DFT results

- clean wz-ZnO(10-10) surface, Ga atom (in C2H6Ga; bonded to 2 C, and to 2 O of the surface) of the adsorbed product of the step GaMe3 → GaMe2* + Me*, coverage 0.75 per nm²: PBEsol ΔSCF on r2SCAN+rVV10 geometries (remark: not checked against measurements; the product may have lower forms) Ga 2p3/2 core-level shift (CLS) from gallium coordinated to 3 C in an isolated GaMe3 molecule -0.91 eV
- periclase (MgO), Mg-site Fe, net spin 4 μB at charge +2 and 5 μB at charge +1: DD-r2SCAN (remark: such values missed their lab check) vertical emission energy for radiative capture of an electron by the defect in charge state +2 6.49 eV, vertical photoionization energy for hole emission from charge state +2 2.14 eV
- TiCl4(ads) on TiSi2(111) (C54 phase, Si-terminated, precovered with N(CH3)2 at 3.7 × 10¹⁴ cm⁻²), 1.36 nm² cell: optB88-vdW//rev-vdW-DF2 (remark: the same calculation in rev-vdW-DF2 missed its lab check on clean surfaces; it binds differently on the clean surface) change in adsorption energy relative to the clean surface (positive = weaker binding) -0.08 eV
- non-crystalline In-Zn oxide of metal composition In:Zn = 2:1, In atom (bonded to 5 O; 3.66 Å from the defect) at an O vacancy (charge +2; the missing O was bonded to 3 In; nearest metals In at 2.0 Å, In at 2.5 Å, In at 3.4 Å, In at 3.5 Å and In at 3.7 Å): r2SCAN (remark: such values missed their lab check, which had only other elements; a learned potential made the glass) QCC C_Q for In-115 -221 MHz, η_Q 0.42
- 3C-SiC [F-43m, no. 216], Si-site Rh, 3C polytype, charge -1, spin 1, about Cs symmetry, nucleus: C with 4 Si at 1.87 to 1.89 Å, 4.78 Å from the atom with the most spin, mean of 4 alike: HSE06 (remark: the ground state is unsure) smallest-magnitude principal value of the ¹³C hyperfine tensor 12.2 MHz, principal ¹³C hyperfine coupling constant of intermediate magnitude 12.3 MHz, largest-magnitude principal component of the carbon-13 HFC tensor 14.9 MHz, core spin-polarisation contribution to the ¹³C Fermi contact term -0.57 MHz
- SiO2(101) (α-cristobalite, 4.9 single silanols/nm²), band of the antisymmetric Si-O stretch of O bonded to two Si (one mode per cell) at the reacting site after the step O-H* + SiMe3(NC4H8) → O-SiMe2(NC4H8)* + CH4, 1.6 nm² cell: r2SCAN+rVV10 (remark: not checked against measurements; the product may have lower forms) infrared intensity I_⊥ (per cell, field perpendicular to the surface plane) 190 km/mol
- initially bare Al(110), then modified (added Br: 8.9 per nm²), recoil ejection of Br from the surface, kick along the outward normal to the Br atom, which has 1 Br-Al bond to the surface and is outermost, 0.90 nm² cell at 0 K, one trajectory after a recoil of 2.707 eV, the departing fragment being the kicked atoms with any ligands that hung on them, less any that have broken away: r2SCAN molecular dynamics restoring (binding) force on the ejecting fragment at 22.74 fs 1.60 eV/Å, restoring (binding) force on the ejecting fragment at 46.12 fs 1.92 eV/Å, restoring (binding) force on the ejecting fragment at 81.18 fs 0.94 eV/Å, restoring (binding) force on the ejecting fragment at 357.78 fs 0.61 eV/Å
- Ta(CH3O)2Br3 + CH3OH → Ta(CH3O)3Br2 + HBr (gas-phase protonolysis): PBE0-D3(BJ)//ωB97X-D3(BJ) (remark: the same calculation in ωB97M-V missed its lab check on activation energies; the saddle lies below the separated products) activation enthalpy at 298 K relative to the separated reactants on the singlet surface -4.0 kJ/mol